Simulation summary

monoclinic In3Cu7 (C2) / DFT (PBE) / min. In–1NN distance: 2.673 Å / maximum first-shell In–neighbour separation r_max: 2.982 Å
monoclinic AlGa3InY3N8 (Pm) / DFT (PBE) / min. In–1NN distance: 2.135 Å / maximum first-shell In–neighbour separation r_max: 2.193 Å
In2GaAl3N6 (Cm) / DFT (PBE) / min. In–1NN distance: 2.113 Å / maximum first-shell In–neighbour separation r_max: 2.193 Å
In2Ga3AlSb6 (Cm) / DFT (PBE) / min. In–1NN distance: 2.816 Å / maximum first-shell In–neighbour separation r_max: 2.845 Å
monoclinic InTlMg10 (C2) / r2SCAN meta-GGA / min. In–1NN distance: 3.131 Å / maximum first-shell In–neighbour separation r_max: 3.180 Å
monoclinic Ga3In4As3Sb4 (Cm) / r2SCAN meta-GGA / min. In–1NN distance: 2.646 Å / maximum first-shell In–neighbour separation r_max: 2.828 Å
monoclinic In6Te3Se2S (Cm) / PBE+D3(BJ) / min. In–1NN distance: 2.587 Å / maximum first-shell In–neighbour separation r_max: 2.821 Å
monoclinic InPd2Sr2 (C2/c) / r2SCAN meta-GGA / min. In–1NN distance: 2.759 Å / maximum first-shell In–neighbour separation r_max: 2.779 Å
monoclinic ordered In0.875Al0.125P0.875As0.125 (Pm) / r2SCAN meta-GGA / min. In–1NN distance: 2.529 Å / maximum first-shell In–neighbour separation r_max: 2.615 Å
monoclinic AlInSe3 (C2/m) / DFT (PBEsol) / min. In–1NN distance: 2.550 Å / maximum first-shell In–neighbour separation r_max: 2.695 Å
Al5InN4As2 (Cm) / DFT (PBEsol) / min. In–1NN distance: 2.133 Å / maximum first-shell In–neighbour separation r_max: 2.172 Å
monoclinic ordered YSc0.5In0.5N2 (P2/m) / DFT (PBEsol) / min. In–1NN distance: 2.342 Å / maximum first-shell In–neighbour separation r_max: 2.412 Å
In4Ga3AlN8 (Pm) / DFT (PBE) / min. In–1NN distance: 2.111 Å / maximum first-shell In–neighbour separation r_max: 2.239 Å
In3Al2GaP3As3 (Cm) / DFT (PBEsol) / min. In–1NN distance: 2.523 Å / maximum first-shell In–neighbour separation r_max: 2.631 Å
monoclinic InSc2YN4 (P2/m) / DFT (PBE) / min. In–1NN distance: 2.374 Å / maximum first-shell In–neighbour separation r_max: 2.423 Å
monoclinic SnAuIn3 (Cm) / DFT (PBE) / min. In–1NN distance: 2.842 Å / maximum first-shell In–neighbour separation r_max: 3.232 Å